DFT results

According to r2SCAN, migration of the In interstitial in GaP (path: the lowest for long-range travel, charge +1) (remark: a rival form or path lies close; not checked against measurements) has a lowest principal value of the elastic dipole difference, saddle point minus orientation-averaged ground state (positive = expansive) of -4.7 eV, an intermediate principal value of the saddle-point elastic dipole tensor relative to the orientation-averaged ground state (positive = expansive) of -3.5 eV and a largest principal value of the saddle-point elastic dipole tensor relative to the orientationally averaged ground-state dipole tensor (positive for lattice expansion) of 7.6 eV. At the HSE06 ΔSCF on r2SCAN geometries level, an O atom (neighbours In at 2.05 Å (which has 6 O), In at 2.12 Å (6 O), In at 2.17 Å (6 O), In at 2.65 Å (5 O); 2.75 Å from the defect) at an O vacancy (charge 0; the missing O was bonded to 2 In and 1 Ga; nearest metals In at 1.6 Å, Ga at 1.7 Å, In at 2.6 Å, In at 3.3 Å and In at 3.6 Å) in amorphous indium-gallium oxide (2:1 In:Ga) (remark: not checked against measurements; a learned potential made the glass) shows an O 1s core-level shift (CLS) from the mean O binding energy in the pristine film of -0.24 eV. At the r2SCAN on HSE06 geometries level, Ru on Ge's site in rutile GeO2 (P42/mnm) (charge +1, spin 3/2, about D2h symmetry) shows an integrated spin density summed over all Ge sites of 0.04 electrons, an integrated spin density summed over all O sites of 0.97 electrons and an integrated spin density summed over all Ru sites of 1.99 electrons. At the HSE06 level, a N vacancy neighboring a Ca-on-Al substitution in AlN (lowest-energy configuration for each charge state) (remark: not checked against measurements) shows a lowest eigenvalue of the elastic dipole tensor in charge state 0 (positive for lattice expansion) of 7.9 eV, a middle principal value of the elastic dipole tensor P<sub>ij</sub> at q = 0 (positive = expands the crystal) of 11.2 eV and a largest eigenvalue of the defect force-dipole tensor at charge 0 (positive when the defect expands the lattice) of 16.3 eV.